DFT results

Crystal & Symmetry & Case & Functional & Remark & Result \\
\hline
La2PdPt3Ga3Al3 & P3m1 & - & DFT (PBE) & - & electronic DOS in a window of about ±0.4 eV centered on the Fermi energy 0.405 states/eV per atom \\
ordered In0.5Ga0.5P & P3m1, No. 156 & - & DFT (PBE) & - & mean atomic volume 23.6 Å³ per atom \\
hafnium niobium boride Hf2Nb4B5 & C2, No. 5 & - & DFT-LDA & doubtful: it includes the strain energy of another functional's geometry & enthalpy of formation -0.49 eV atom⁻¹ \\
zinc tungstate & P2/c, No. 13 & (001) slab, film 7.5 angstroms in thickness & DFT (PBE) & - & ionization potential 7.54 eV \\